Simulation summary

## C8H5F6NO4S2 in Fdd2
r²SCAN+rVV10 results
distance to the next valence band: 0.00 eV

## C11H12BrClN2O2 in P-1
r²SCAN+rVV10 results
distance to the next valence band: 0.16 eV

## ordered Rb0.75K0.25TlCl2 in R-3m
r²SCAN+rVV10 results
distance to the next valence band: 0.00 eV

## F6Fr2Se in P-3m1
r2SCAN results
distance to the next valence band: 2.11 eV